First-principles data

With DFT-LDA, we obtain for Sc2TaNbO8 [Cm] (remark: doubtful: it includes the strain energy of another functional's geometry) a formation energy referenced to the Cmc21 phases of ScTaO₄ and ScNbO₄ of 1.236 meV atom⁻¹.